Compound	Symmetry	Case	Theory	Remark	Result
chalcopyrite InAgS2	-	substitutional Zr impurity at the In site, 25% Zr substitution	r²SCAN	doubtful: the moment doesn't fit the electron count, so bands are partly filled on this k-mesh	cell spin magnetic moment 0.793 Bohr magnetons; maximum site-projected spin moment 0.330 Bohr magnetons
hexagonal TiZnO3	-	substitutional In impurity at the Zn site, 1-in-8 replacement	revTPSS	-	cell spin magnetic moment 0.996 Bohr magnetons; maximum site-projected spin moment 0.314 Bohr magnetons
LiAcSbH	P3m1	neutral Ac vacancy, 32-atom cell	DD-r2SCANH	doubtful	cell spin magnetic moment 0.000 Bohr magnetons; maximum site-projected spin moment 0.000 Bohr magnetons
chalcopyrite CuBS2	-	substitutional Ru impurity at the Cu site, 1-in-10 replacement	DFT-LDA	-	cell spin magnetic moment 1 Bohr magnetons; maximum site-projected spin moment 0.561 Bohr magnetons
monoclinic Sc2Mg3SiO8	Cm	neutral Mg antisite on the Sc site (site 1 of 2), 28-site supercell	N12	-	cell spin magnetic moment 1 Bohr magnetons; maximum site-projected spin moment 0.495 Bohr magnetons
scheelite-type LuVO4	I41/a	Ba substituting for Lu, 1 in 4	r2SCAN+D3(BJ)-ATM	-	cell spin magnetic moment 1 Bohr magnetons; maximum site-projected spin moment 0.274 Bohr magnetons
YHSe2	-	neutral Se vacancy (4-fold site) in a sheet, 32-atom cell	GGA-PBEsol	doubtful	cell spin magnetic moment 0.500 Bohr magnetons; maximum site-projected spin moment 0.030 Bohr magnetons
tetragonal AgMn3N	P-4m2	neutral N antisite on the Ag site, 30-site supercell	HSE03	-	cell spin magnetic moment 0.149 Bohr magnetons; maximum site-projected spin moment 3.837 Bohr magnetons
ramsdellite TiO2	-	substitutional Sb impurity at the Ti site, 6.25% Sb substitution	GGA-PBEsol	-	cell spin magnetic moment 0.963 Bohr magnetons; maximum site-projected spin moment 0.098 Bohr magnetons
cubic PtFe4Hf	F-43m	neutral Hf-site vacancy, 24-site supercell	HSE12s	doubtful	cell spin magnetic moment 48.14 Bohr magnetons
tetragonal MoSrO4	-	substitutional Y impurity at the Mo site, 25% Y substitution	GGA-PBEsol	-	cell spin magnetic moment 3 Bohr magnetons; maximum site-projected spin moment 0.498 Bohr magnetons
rhombohedral Sc4Ba3O9	R-3m	substitutional Ti impurity at the Sc site (site 2 of 2), 1-in-12 replacement	r2SCAN+rVV10	-	cell spin magnetic moment 1 Bohr magnetons; maximum site-projected spin moment 0.612 Bohr magnetons
ZrHfSSe3	-	neutral Se-site vacancy (site 1 of 3) in a sheet, 48-site supercell	vdW-DF-C09	doubtful: the moment doesn't fit the electron count, so bands are partly filled on this k-mesh	cell spin magnetic moment 0.633 Bohr magnetons; maximum site-projected spin moment 0.055 Bohr magnetons
CdI2-type NiO2	-	substitutional Cd impurity at the Ni site, 11.1% Cd substitution	PBEsol+SOC	doubtful: the moment doesn't fit the electron count, so bands are partly filled on this k-mesh	cell spin magnetic moment 0.627 Bohr magnetons; maximum site-projected spin moment 0.078 Bohr magnetons; highest atom-resolved orbital moment mL in absolute value 0.007 Bohr magnetons
rhombohedral IrCa4O6	R-3c	substitutional C impurity at the O site, 1-in-24 replacement	GGA-PBEsol	-	cell spin magnetic moment 2 Bohr magnetons; maximum site-projected spin moment 0.412 Bohr magnetons
spinel Ga2ZnO4	-	substitutional Ti impurity at the Zn site, 25% Ti substitution	DFT-LDA	doubtful: the moment doesn't fit the electron count, so bands are partly filled on this k-mesh	cell spin magnetic moment 1.533 Bohr magnetons; maximum site-projected spin moment 0.959 Bohr magnetons
cubic Cu3Gd3Sb4	I-43d	substitutional Si impurity at the Sb site, 1-in-16 replacement	GGA-PBEsol	doubtful	cell spin magnetic moment 83.26 Bohr magnetons; maximum site-projected spin moment 6.942 Bohr magnetons
triclinic InNH5OF4	P-1	neutral F-site vacancy (site 1 of 4), 24-site supercell	DFT-LDA	doubtful: the moment doesn't fit the electron count, so bands are partly filled on this k-mesh	cell spin magnetic moment 0.784 Bohr magnetons; maximum site-projected spin moment 0.084 Bohr magnetons
trigonal Zn5Mg3S7Se	P3m1	neutral Zn-site vacancy (site 1 of 5), 48-site supercell	GGA-PBEsol	doubtful: the moment doesn't fit the electron count, so bands are partly filled on this k-mesh	cell spin magnetic moment 1.533 Bohr magnetons; maximum site-projected spin moment 0.201 Bohr magnetons
half-Heusler BiNiGd	-	neutral native Ni interstitial, 24-site supercell	r²SCAN	doubtful	cell spin magnetic moment 56.14 Bohr magnetons; maximum site-projected spin moment 6.840 Bohr magnetons
monoclinic Tl4SiS4	Cc	substitutional Cd impurity at the Tl site (site 1 of 4), 6.25% Cd substitution	GGA-PBEsol	doubtful	cell spin magnetic moment 0.333 Bohr magnetons; maximum site-projected spin moment 0.047 Bohr magnetons
monoclinic V2BaO6	C2/m	neutral O-site vacancy (site 3 of 3), 27-site supercell	GGA-PBEsol	-	cell spin magnetic moment 2 Bohr magnetons; maximum site-projected spin moment 0.885 Bohr magnetons
tetragonal NiNa2KO2	I4/mmm	neutral Na-site vacancy, 30-site supercell	r2SCAN+rVV10	-	cell spin magnetic moment 6 Bohr magnetons; maximum site-projected spin moment 1.005 Bohr magnetons
1T-VS2	-	substitutional Sn impurity at the vanadium site, 1-in-9 replacement	r2SCAN+D3(BJ)	doubtful	cell spin magnetic moment 8.003 Bohr magnetons